Computed values

r2SCAN with HSE06 band edges run on B1 SrO, N-for-O substitution (NO) finished: no. of unpaired electrons for defect charge +1 = 2, no. of unpaired electrons for defect charge 0 = 1, no. of unpaired electrons for defect charge -1 = 0.00
r²SCAN run on KGeO(PO4) in Pna21, self-trapped hole finished: self-trapping energy = 1.18 eV, energy level above the valence band maximum = 2.64 eV, distortion energy E_dist = 1.46 eV, activation energy for hopping = 0.51 eV
r2SCAN+rVV10 run on Hg(NO3)I in Pnma, (001) surface, ending in I over 2 O finished: work of cleavage = 13.8 meV/Å^2, tensile surface stress τ averaged over in-plane directions = 0.1 N/m
r²SCAN run on gamma-Ge3N4 in Fd-3m, self-trapped hole (remark: no self-trapped carrier was found) finished: self-trapping energy = 0.00 eV
r²SCAN run on Nb₇B₄C₄ in Immm, No. 71 finished: formation energy from the elements = -0.76 eV atom⁻¹
r²SCAN run on Sc₆GeS₅ in C2/m, No. 12 finished: V/N = 18.3 Å^3/atom
r2SCAN with HSE06 band edges run on Ca₃B₂N₄ in Pnnm, No. 58, Be-for-B substitution (BeB), site 8h at 0.24 0.0 0.26 (remark: further charges may be stable) finished: no. of unpaired electrons for defect charge 0 = 1, no. of unpaired electrons for defect charge -1 = 0.00
r²SCAN run on CeIr₂Si in I4₁/amd, No. 141, (001) surface, outermost layer Ir, subsurface Ce finished: displacement of surface iridium atoms away from the middle of the slab = -0.14 angstrom